{"formula": "gaseous RuO2(OH)2", "case": "name: dihydroxodioxoruthenium", "xc": "r²SCAN-D4//ωB97X-D3(BJ)", "remark": "not checked against measurements", "adiabatic ionisation energy [eV]": 9.66, "vertical electron affinity [eV]": 1.67, "electron affinity (adiabatic) [eV]": 2.32, "E(neutral) − E(anion) at the anion's equilibrium geometry [eV]": 2.39}
{"formula": "gas-phase electron-impact dissociative ionization SbClBr + e⁻ → Cl⁺ + SbBr + 2e⁻", "xc": "PBE0-D3(BJ)//ωB97X-D3(BJ)", "remark": "not checked against measurements", "thermochemical threshold at 0 K [eV]": 16.19}
{"formula": "a-InGaZnO (In:Ga:Zn = 1:1:2)", "case": "Ga atom (bonded to 4 O; 3.99 Å from the defect) at interstitial H (charge -1; as H on metal; nearest metals Zn at 1.6 Å, Zn at 1.9 Å, Zn at 2.6 Å, Ga at 2.8 Å and Zn at 3.2 Å)", "xc": "HSE06 on r²SCAN geometries", "remark": "such values missed their lab check; a learned potential made the glass; usually not the lowest form at this charge; the sign means little, as η is near 1", "C_Q(⁷¹Ga) [MHz]": 11.2}
{"formula": "the gas-phase protolysis WH2Cp2 + HI → WH2CpI + CpH", "xc": "transition-state theory with Eckart tunneling on ωB97M-V//ωB97X-D3(BJ)", "remark": "this method missed its lab check on rates", "log10 of the bimolecular rate constant in cm³/(molecule·s) at 100 °C (high-pressure limit)": -26.3, "log10 of the bimolecular rate constant in cm³/(molecule·s) at 200 °C (high-pressure limit)": -23.6, "log10 of the bimolecular rate constant in cm³/(molecule·s) at 300 °C (high-pressure limit)": -21.8, "log10 of the bimolecular rate constant in cm³/(molecule·s) at 400 °C (high-pressure limit)": -20.5}